| Compound | Space group | Functional | Density of states N(E) averaged over approximately E_F ± 0.4 eV [states/eV per atom] | OsAl–RuAl mixing energy (Pm-3m endmembers as reference) [meV/atom] |
|---|---|---|---|---|
| Al4Os3Ru | Im-3m, no. 229 | LAK | 0.660 | 0.911 |